Computed values

## L10 CdPd
r2SCAN, harmonic results
r2SCAN frequency of the lowest optical mode at Γ (negative values denote imaginary frequencies): 142 cm-1
highest zone-centre mode frequency from r²SCAN, neglecting LO–TO splitting: 176 cm-1
DFT (r2SCAN) frequency of the lowest-lying period-doubling lattice mode (imaginary taken as negative): 46 cm-1
largest-magnitude imaginary frequency in the r2SCAN phonon spectrum (shown as negative, 0 if none): 0 cm-1
highest lattice vibrational frequency from the r2SCAN meta-GGA: 186 cm-1
average phonon frequency (r2SCAN): 119 cm-1

## La8Ge5S (I-4), element: S
r2SCAN, harmonic results
r2SCAN frequency of the lowest optical mode at Γ (negative values denote imaginary frequencies): 52 cm-1
highest zone-centre mode frequency from r²SCAN, neglecting LO–TO splitting: 206 cm-1
DFT (r2SCAN) frequency of the lowest-lying period-doubling lattice mode (imaginary taken as negative): 37 cm-1
largest-magnitude imaginary frequency in the r2SCAN phonon spectrum (shown as negative, 0 if none): 0 cm-1
highest lattice vibrational frequency from the r2SCAN meta-GGA: 206 cm-1
average phonon frequency (r2SCAN): 107 cm-1

## GeS2 (P63mc), element: Ge
r2SCAN+rVV10, harmonic results
r2SCAN frequency of the lowest optical mode at Γ (negative values denote imaginary frequencies): 29 cm-1
highest zone-centre mode frequency from r²SCAN, neglecting LO–TO splitting: 414 cm-1
DFT (r2SCAN) frequency of the lowest-lying period-doubling lattice mode (imaginary taken as negative): 21 cm-1
largest-magnitude imaginary frequency in the r2SCAN phonon spectrum (shown as negative, 0 if none): 0 cm-1
highest lattice vibrational frequency from the r2SCAN meta-GGA: 414 cm-1
average phonon frequency (r2SCAN): 231 cm-1

## Ti3Ca2O8 (C2/m), element: Ti
r2SCAN, harmonic results
r2SCAN frequency of the lowest optical mode at Γ (negative values denote imaginary frequencies): 83 cm-1
highest zone-centre mode frequency from r²SCAN, neglecting LO–TO splitting: 698 cm-1
DFT (r2SCAN) frequency of the lowest-lying period-doubling lattice mode (imaginary taken as negative): 66 cm-1
largest-magnitude imaginary frequency in the r2SCAN phonon spectrum (shown as negative, 0 if none): 0 cm-1
highest lattice vibrational frequency from the r2SCAN meta-GGA: 756 cm-1
average phonon frequency (r2SCAN): 371 cm-1